LuHfZr2 (Cmmm, orthorhombic) by PBEsol -> formation energy 0.08 eV atom⁻¹
V2MoRuN2 (C2, monoclinic) by r2SCAN -> theoretical band-gap energy 0.00 eV
Ba3P2Se8 (R-3m, rhombohedral) by HLE16 -> me* 0.30 m_e
Cu3Y2AlO6 (C2/m, monoclinic) by PBEsol (remark: doubtful) -> me* 0.93 m_e
LaScIn4 (P6/mmm, hexagonal) by r2SCAN -> formation energy -0.53 eV atom⁻¹
MgHfNi4 (F-43m, cubic) by MACE-MPA-0 (machine-learned potential) -> isotropic aggregate VP 5.378 km/s, transverse sound velocity vt of the polycrystalline aggregate 2.849 km/s, θD from the mean sound velocity 400.0 K
HfZrMoTe6 (P3m1) by HSE12+SOC (remark: doubtful: the run may have ended in a false, metastable or unconverged electronic or spin state) -> density of states within about 0.2 eV of the Fermi energy 0.157 states/eV per atom
Si2Se (Cmcm, orthorhombic), under 2 GPa by HSE06 (remark: doubtful) -> theoretical band-gap energy 0.37 eV
SnSi7 (Amm2, orthorhombic), +1.5% [001] uniaxial strain by PBEsol -> minimum optical phonon frequency ω_min at the Γ point (imaginary modes negative) 56.47 1/cm, directionally averaged lattice thermal conductivity κL at 300 K 38.28 W/(m K), direction-averaged lattice contribution to the thermal conductivity at 300 K with every element isotopically pure 41.70 W/(m K)
TaW2C2 (Immm, orthorhombic) by HSE06 -> density of states within about 0.2 eV of the Fermi energy 0.232 states/eV per atom
Li2SrS2 (P-3m1) by WC -> hole conductivity effective mass (directional harmonic mean) 0.623 m_e
zinc-blende indium phosphide (F-43m, cubic), +3.6% shear deformation between [001] and [110] by r2SCAN -> theoretical Eg^dir 0.891 eV; vs experiment: InP (F-43m): band gap = 1.3 eV (p-type)
CaSnWO6 (P312) by r2SCAN+D3(BJ)-ATM (remark: without LO-TO splitting) -> highest optical phonon frequency at Γ 785 1/cm
Hf2Sn (I4/mmm, tetragonal) by PET-OMat-S (machine-learned potential) -> formation energy -0.30 eV atom⁻¹
CdSc4Zr (P4/mmm, tetragonal) by LDA -> density of states within about 0.4 eV of the Fermi energy 1.464 states/eV per atom
KAgTe (P4/nmm) by PBEsol -> theoretical Eg^dir 0.722 eV
Ta3NbAs4P4 (P1, triclinic) by r2SCAN -> mean Ta–neighbor distance (11 nearest neighbors) 2.799 Å
Eu2GaAl (R3m, rhombohedral) by r2SCAN+D3(BJ) (remark: doubtful: it relaxed to a cell whose proportions differ from the given one's by over 8%) -> mean atomic volume 29.2 Å³ per atom
AgHg2BS4 (Pmn2_1, orthorhombic) by PBEsol -> bulk elastic modulus 72 GPa
Ca4AsBiO (I4mm, tetragonal) by r2SCAN -> crystallographic density Dx 4.395 g cm⁻³, mean nearest-neighbour (NN) spacing 2.628 Å, lattice parameter a 4.612 Å, cell parameter along the c axis 16.35 Å, mean distance d_avg of the 9 nearest atoms from the Bi site 3.325 Å
Cd3Hg2Se5 (R3m), +0.5% biaxial strain in the (10-10) plane by PBEsol -> total energy per atom referenced to zero strain 0.288 meV atom⁻¹, direction-averaged in-plane stress σip (positive for tension) 0.331 GPa
Ba6NaCd2In3 (Immm), -1% biaxial strain in the (010) plane by HISS+SOC -> density of states within about 0.4 eV of the Fermi energy 0.697 states/eV per atom, total energy per atom referenced to zero strain 0.623 meV atom⁻¹, direction-averaged in-plane stress σip (positive for tension) -0.310 GPa
Au2P2Se3S (Cm, monoclinic) by rVV10 (remark: doubtful: the cell and its end members may not have kept one structure) -> enthalpy of mixing ΔH_mix from the Pm end members AuPS2 and AuPSe2 14.95 meV atom⁻¹
Ga5As4Sb (Cm, monoclinic) by HSE06 -> formation energy -0.40 eV atom⁻¹